Calculated properties

Y3Zr2N4 (space group P-3m1), neutral Y vacancy (6-fold site), 36-atom cell
functional: DFT-HSE06
N(E) within ~0.4 eV of EF: 0.369 states/eV per atom

Hf3RhCoCuAl3 (space group P-6, hexagonal), neutral antisite Cu on the Hf sublattice (CuHf), 27-atom supercell
functional: WC
N(E) within ~0.4 eV of EF: 0.498 states/eV per atom

PtPd4Se8 (space group R-3m, rhombohedral), substitutional Mo impurity at the Pd site (MoPd) (site 1 of 2), with 6.25% molybdenum
functional: HSE12s
N(E) within ~0.4 eV of EF: 0.246 states/eV per atom

CaAg4Al8Si (space group P4mm, tetragonal)
functional: LAK
N(E) within ~0.4 eV of EF: 0.259 states/eV per atom

1T-PtSe2 (space group P-3m1), Mg substituting for Pt, 16.7% Mg
functional: LDA (VWN)
N(E) within ~0.4 eV of EF: 0.320 states/eV per atom

HfTi5C3N3 (space group P4mm), neutral N vacancy (site 2 of 3), 48-atom cell
functional: r²SCAN+SOC
N(E) within ~0.4 eV of EF: 0.305 states/eV per atom

PdCuZnAl (space group P4mm, tetragonal)
functional: optB88-vdW
N(E) within ~0.4 eV of EF: 0.262 states/eV per atom

HfMoSn2Se8, substitutional Ga impurity at the Sn site (GaSn) in a sheet, 1 in every 6 substituted
functional: MS1
remark: doubtful: the cells may differ in a second way, such as a distortion that only some of them made, so their differences needn't come from the stated change
N(E) within ~0.4 eV of EF: 0.365 states/eV per atom